Computed values

A Bi_Ge-As_Ge pair in diamond-cubic Ge (space group No. 227) (at the experimental lattice parameters, charge state 0) was studied in DFT-r2SCAN (remark: such values missed their lab check; one k-point can split like atoms by about 0.3 eV), where its initial-state Ge 2p binding-energy shift from the perfect crystal (mean over 3 atoms 2.7 Å from the defect's centre) equals 0.10 eV, its initial-state Ge 2p binding-energy shift from the perfect crystal (mean over 3 atoms 3.9 Å from the defect's centre) equals -0.06 eV, its initial-state Ge 2p binding-energy shift from the perfect crystal (mean over 2 atoms 4.0 Å from the defect's centre) equals 0.07 eV, its initial-state Ge 2p binding-energy shift from the perfect crystal (mean over 3 atoms 4.3 Å from the defect's centre) equals -0.09 eV, its initial-state Ge 2p binding-energy shift from the perfect crystal (mean over 3 atoms 4.9 Å from the defect's centre) equals 0.01 eV and its initial-state Ge 2p binding-energy shift from the perfect crystal (mean over 3 atoms 6.4 Å from the defect's centre) equals -0.13 eV.